HSE06 hybrid DFT predicts that a Ca_Al-Li_Al pair in wurtzite aluminum nitride (charge -2, spin 1/2, about Cs symmetry, nucleus: Al with 4 N at 1.83 to 1.90 Å, 1.83 Å from the atom with the most spin, mean of 2 alike) (remark: the isotropic part lacks core polarization) has a principal ²⁷Al hyperfine value (smallest in size) of -28.8 MHz, a principal ²⁷Al hyperfine value (middle in size) of -31.3 MHz and a principal ²⁷Al hyperfine value (largest in size) of -31.5 MHz.

HSE06 on r2SCAN geometries gives the recoil ejection of H from the surface of (111) face of silicon with one hydrogen atom bonded to each outermost atom (1.15 nm² cell at 0 K, topmost H with 1 H-Si bond to the surface, kick at 50° from the outward normal and a random open azimuth) (remark: the same calculation in r2SCAN missed its lab check on differences between elements' cohesive energies) a frozen-atom removal energy (to take neutral H far away with every atom frozen) of 3.50 eV.

TASK predicts that near-interface As vacancy in HfO₂/GaAs(110) (GaAs side of interface 1 (upper (110) face, against HfO₂), 5.0 Å deep, coordinated by 4 Ga) (remark: one site in one model; the same calculation in HSE06 missed its lab check) has an effective correlation energy U (charge +2) of -0.42 eV, an effective correlation energy U (charge +1) of 1.21 eV and an effective correlation energy U (charge 0) of 0.00 eV.

r2SCAN+rVV10 predicts that Hf₀.₅Zr₀.₅O₂:Y,F (Pbcn, Y cation fraction 3.12%, F anion fraction 1.56%) (cell and ions relaxed to zero stress, single Zr₁₆Hf₁₅YO₆₃F SQS cell) (remark: not checked against measurements) has a calculated band gap (counting any defect levels) of 5.08 eV.

PW6B95-D3(BJ)//ωB97X-D3(BJ) predicts that the protolytic elimination of HF from ReF₆ + HCOOH to form Re(HCOO)F₅ in the gas phase (remark: the same calculation in ωB97M-V missed its lab check on transition metals' reaction enthalpies; strong spin-orbit coupling is left out) has a reaction enthalpy at 298 K of 21.5 kJ/mol.

DFT (PBEsol) predicts that monoclinic ZrO₂, space group P21/c, with Sn substituted on 6.25% of the cation sublattice (epitaxially strained to the (111) plane of the polar phase at -2% biaxial strain, in its own lowest-energy orientation, single Zr₃₀Sn₂O₆₄ SQS) (remark: not checked against measurements; the monoclinic phase is strongly distorted) has a shortest edge of the pseudocubic cell of 5.053 Å, a middle edge of the pseudocubic cell of 5.162 Å and a longest edge of the pseudocubic cell of 5.360 Å.

rev-vdW-DF2 predicts that the reaction N2H4* → NH2NH* + H* on Mo(321) precovered with 1.2 C6H6 per nm² (1.67 nm² cell) has a N-H distance in the transition state (breaking bond) of 1.41 Å, a magnitude of the transition state's imaginary frequency (rigid slab) of 1254 cm-1, a net Bader charge on the adsorbate in the transition state of -0.35 e and a zero-point correction to the forward barrier of -0.21 eV.

r2SCAN+rVV10 gives the removal of one surface atom as RhF3(g) on initially unpassivated rhodium (100) surface with fluorine adsorbed to an areal density of 20.9 atoms/nm² (A = 1.15 nm² per surface cell) (remark: not checked against measurements; a rebuilt layer, which a real surface needn't reach; an upper bound; its electronic state is in doubt; r2SCAN+rVV10's magnetism here may be an artefact) a removal energy (at the easiest site found, with any ligands taken from the surface) of 4.29 eV.